DFT results

According to DFT-r2SCAN, ScPtAu2 in I4/mmm has an elastic stiffness C11 of 210 GPa, an elastic stiffness C12 of 134 GPa, an elastic stiffness C13 of 135 GPa, an elastic stiffness C33 of 217 GPa, an elastic stiffness C44 of 74.0 GPa and an elastic stiffness C66 of 15.3 GPa.
According to DFT-r2SCAN, AcRe2O8Br in C2/m has an energy separation between the two highest valence bands of 0.02 eV.
At the DFT-HSE06 level, AuKTe3 in C2/c shows a theoretical smallest valence-to-conduction band separation at the same k-point of 1.32 eV, a theoretical band gap in the presence of spin-orbit coupling of 1.09 eV and a theoretical spin-orbit-corrected direct band-gap energy of 1.26 eV.
At the DFT-r2SCAN level, CuIn3Mg3Rh2 in P-62m shows an interband part of Im ε(ω) at a photon energy of 0.5 eV of 121, an interband part of Im ε(ω) at a photon energy of 0.75 eV of 60, an interband part of Im ε(ω) at a photon energy of 1 eV of 41, an interband part of Im ε(ω) at a photon energy of 1.25 eV of 32, an interband part of Im ε(ω) at a photon energy of 1.5 eV of 25 and an interband part of Im ε(ω) at a photon energy of 2 eV of 14.
At the DFT-HSE06 level, AtLuS in Pmmn shows a theoretical band gap of 2.98 eV.
At the r2SCAN shifted to the HSE06 gap level, Al4O10Sr3Zn in Pca2_1 shows a zero-frequency electronic refractive index of 1.67, an ε∞ of 2.80, an index of refraction at 589 nm of 1.69, a static electronic birefringence of 0.010, a Δn(589 nm) of 0.011 and a Vd of 55.
According to r2SCAN+rVV10, C12H6F2N2O2 in P-1 has a theoretical smallest valence-to-conduction band separation at the same k-point of 3.19 eV.
According to DFT-r2SCAN, Ga3La10Te3 in P-62m has a V/N of 32.1 Å^3/atom.